When 37.9Al2O3–48.5SiO2–13.6La2O3 glass (mol%) is calculated with a learned potential, the mass density is 3.406 g/cc, the total atom concentration is 73.69 atoms/nm³ and the cation coordination number (average) is 4.697.
When amorphous Si86Al14 oxynitride with 40% N is calculated with r2SCAN+rVV10 (remark: a learned potential made the glass), the mass density is 2.708 g/cc, the Young's modulus is 148 GPa, the avg. CN of cations is 4.03, the average bond length d_avg is 1.700 angstrom and the formation energy per atom (E_form) is -2.14 eV atom⁻¹.
When C85B15 glass (ρ = 3.274 g/cm³) is calculated with r2SCAN+rVV10 (remark: a learned potential made the glass), the Young's modulus is 771 GPa, the mean number of nearest neighbours is 3.93, the average bond length d_avg is 1.541 angstrom, the formation energy per atom (E_form) is 0.573 eV atom⁻¹ and the hydrostatic pressure P is 26 GPa.
When Ge40S48Se12 glass is calculated with r2SCAN+rVV10 (remark: a learned potential made the glass), the mass density is 3.363 g/cc, the Young's modulus is 22.1 GPa, the mean number of nearest neighbours is 2.77, the average bond length d_avg is 2.301 angstrom and the formation energy per atom (E_form) is -0.226 eV atom⁻¹.
When amorphous Co67B23Si10 is calculated with DFT-r2SCAN (remark: a learned potential made the glass), the mass density is 7.763 g/cc, the mean number of nearest neighbours is 11.9, the average bond length d_avg is 2.386 angstrom and the formation energy per atom (E_form) is -0.0539 eV atom⁻¹.
When 75.4Ta2O5–24.6SiO2 glass (mol%) is calculated with r2SCAN+rVV10 (remark: a learned potential made the glass), the mass density is 6.835 g/cc, the Young's modulus is 90.8 GPa, the avg. CN of cations is 5.39, the average bond length d_avg is 1.921 angstrom and the formation energy per atom (E_form) is -3.01 eV atom⁻¹.
When N55Si30B15 glass (ρ = 2.791 g/cm³) is calculated with r2SCAN with HSE06's shift (remark: a learned potential made the glass; this method failed a lab check: refractive index), the n(633 nm) is 2.038.
When Ge5Se51Te44 glass is calculated with r2SCAN+rVV10 (remark: a learned potential made the glass), the mass density is 5.044 g/cc, the Young's modulus is 16.7 GPa, the mean number of nearest neighbours is 2.19, the average bond length d_avg is 2.576 angstrom and the formation energy per atom (E_form) is 0.0579 eV atom⁻¹.
We ran r2SCAN+rVV10 on 50ZrO2–30PbO–20TiO2 glass (mol%) (remark: a learned potential made the glass) and found that its mass density is 6.064 g/cc, its Young's modulus is 77.2 GPa, its avg. CN of cations is 5.77, its average bond length d_avg is 2.187 angstrom and its formation energy per atom (E_form) is -3.03 eV atom⁻¹.
When N46Si46H8 glass (ρ = 2.984 g/cm³) is calculated with r2SCAN with HSE06's shift (remark: a learned potential made the glass; this method failed a lab check: refractive index), the n(633 nm) is 2.439.
We ran r2SCAN with HSE06's shift on 55.1SiO2–26.8Y2O3–18.1Al2O3 glass (mol%) (remark: a learned potential made the glass) and found that its calculated band gap energy by the Tauc method is 6.34 eV and its n(633 nm) is 1.728.
When Ge34Sb19Te47 glass is calculated with r2SCAN with HSE06's shift (remark: a learned potential made the glass; this method failed a lab check: Tauc gap, between like materials), the calculated band gap energy by the Tauc method is 0.413 eV.
When Ge20Ga12S38Te30 glass is calculated with r2SCAN+rVV10 (remark: a learned potential made the glass), the mass density is 4.176 g/cc, the Young's modulus is 25.0 GPa, the mean number of nearest neighbours is 2.78, the average bond length d_avg is 2.426 angstrom and the formation energy per atom (E_form) is -0.255 eV atom⁻¹.
We ran r2SCAN+rVV10 on amorphous Zn48Ge30Ga22 oxide (remark: a learned potential made the glass) and found that its mass density is 5.025 g/cc, its Young's modulus is 85.5 GPa, its avg. CN of cations is 4.39, its average bond length d_avg is 1.906 angstrom and its formation energy per atom (E_form) is -1.73 eV atom⁻¹.
When Fe75Co15B5P5 glass is calculated with DFT-r2SCAN (remark: a learned potential made the glass), the mass density is 7.598 g/cc, the mean number of nearest neighbours is 12.5, the average bond length d_avg is 2.546 angstrom and the formation energy per atom (E_form) is 0.0324 eV atom⁻¹.
We ran r2SCAN+rVV10 on amorphous Pb50Ti50 oxide (remark: a learned potential made the glass) and found that its mass density is 6.462 g/cc, its Young's modulus is 51.1 GPa, its avg. CN of cations is 5.18, its average bond length d_avg is 2.194 angstrom and its formation energy per atom (E_form) is -2.49 eV atom⁻¹.
When 67.5SiO2–10.7K2O–7.7Al2O3–14.2GeO2 glass (mol%) is calculated with DFT-r2SCAN (remark: a learned potential made the glass), the total dielectric constant (electronic + ionic) is 5.23.
When Al0.5Si0.5O0.734N0.677 glass is calculated with r2SCAN with HSE06's shift (remark: a learned potential made the glass), the calculated band gap energy by the Tauc method is 5.13 eV and the n(633 nm) is 1.821.
We ran DFT-r2SCAN on Zr0.5Hf0.4La0.1O0.895N0.703 glass (remark: a learned potential made the glass) and found that its total dielectric constant (electronic + ionic) is 27.4.
We ran DFT-HSE06 on amorphous As27Si14S59 (remark: a learned potential made the glass) and found that its calculated electronic band gap ignoring tail states is 2.89 eV.
We ran a learned potential on 61.6SiO2–28Al2O3–10.4Y2O3 glass (mol%) and found that its mass density is 2.943 g/cc, its total atom concentration is 75.05 atoms/nm³ and its cation coordination number (average) is 4.508.
When 66.3HfO2–28.4TiO2–5.3Ta2O5 glass (mol%) is calculated with r2SCAN+rVV10 (remark: a learned potential made the glass), the mass density is 7.952 g/cc, the Young's modulus is 140 GPa, the avg. CN of cations is 6.16, the average bond length d_avg is 2.057 angstrom and the formation energy per atom (E_form) is -3.54 eV atom⁻¹.
When amorphous W50Si37Mo13 is calculated with DFT-r2SCAN (remark: a learned potential made the glass), the mass density is 12.74 g/cc, the mean number of nearest neighbours is 12.1, the average bond length d_avg is 2.773 angstrom and the formation energy per atom (E_form) is 0.0785 eV atom⁻¹.
When Si0.56B0.44O1.251N0.353 glass is calculated with DFT-r2SCAN (remark: a learned potential made the glass), the total dielectric constant (electronic + ionic) is 4.03.